Calculated properties

compound; space group; system; theory; remark; result; expt.
VHf2NbC4; Pmmm; -; PBEsol; -; DOS within ~0.2 eV of EF 0.393 states/eV per atom; -
Hf2Mo2CN3; R-3m; -; r2SCAN; -; DOS within ~0.2 eV of EF 0.436 states/eV per atom; -
TiMoCo6; P-6m2; +2.4% biaxial strain in the (0001) plane, other dimensions held; LDA; -; DOS within ~0.2 eV of EF 1.097 states/eV per atom; -
Ta3W4Ag; Pm; -; r2SCAN; -; DOS within ~0.2 eV of EF 0.684 states/eV per atom; -
InAs; P4/mmm; -; SCAN; -; "DOS within ~0.2 eV of EF 0.476 states/eV per atom; Fermi-surface average of vF 11.33 10⁵ m/s"; -
Sr2TiNbO6; I4/m; +2% uniaxial strain parallel to [100]; r2SCAN; -; "DOS within ~0.2 eV of EF 0.220 states/eV per atom; strain-induced change in total energy 3.539 meV/atom; axial stress under uniaxial loading (tensile positive) 4.725 GPa"; -
CoNiAsI; P3m1; cell parameters taken from CoNiPI; rSCAN; -; "DOS within ~0.2 eV of EF 0.891 states/eV per atom; Fermi-surface average of vF 3.098 10⁵ m/s"; -
TiVC; P3m1; -; r2SCAN; -; "DOS within ~0.2 eV of EF 1.028 states/eV per atom; Fermi-surface average of vF 2.314 10⁵ m/s"; -
fcc Pt; -; -; PBEsol; -; "DOS within ~0.2 eV of EF 1.767 states/eV per atom; Fermi-surface average of vF 4.371 10⁵ m/s; Drude plasma energy ħω_p averaged over directions 8.878 eV; direction-averaged resistivity scaling figure of merit (ρ0λ) 3.451 10⁻¹⁶ Ω m²"; plasma energy = 6.6 eV (300 K, infrared Drude fit)
InGaP2; P4/mmm; -; PBE; -; DOS within ~0.2 eV of EF 0.334 states/eV per atom; -
Sn7C; P-43m; (001) in-plane biaxial strain of -1.5%; PBE; -; "DOS within ~0.2 eV of EF 0.354 states/eV per atom; strain-induced change in total energy 1.717 meV/atom; average in-plane normal stress (+ tensile, − compressive) -0.666 GPa"; -
hexagonal close-packed Ru; -; (0001) in-plane biaxial strain of +1%; PBEsol; -; "DOS within ~0.2 eV of EF 0.778 states/eV per atom; Fermi-surface average of vF 6.878 10⁵ m/s; strain-induced change in total energy 5.019 meV/atom; average in-plane normal stress (+ tensile, − compressive) 6.652 GPa"; -
VMoN2; P-3m1; -; PBEsol; -; "DOS within ~0.2 eV of EF 0.468 states/eV per atom; Fermi-surface average of vF 4.999 10⁵ m/s"; -
InNaO; P4/mmm; (001) in-plane biaxial strain of +1%; PBE; -; "DOS within ~0.2 eV of EF 0.220 states/eV per atom; strain-induced change in total energy 0.841 meV/atom; average in-plane normal stress (+ tensile, − compressive) 0.797 GPa"; -
Ni2SeS; P-6m2; applied [1-100]–[0001] shear of +3.6%; LDA; doubtful: the average over energy may be far from the value at the Fermi level itself, and can even change the other way; DOS within ~0.2 eV of EF 0.599 states/eV per atom; -
Lu2NiSi3; P-6m2; -; PBEsol; -; DOS within ~0.2 eV of EF 0.694 states/eV per atom; -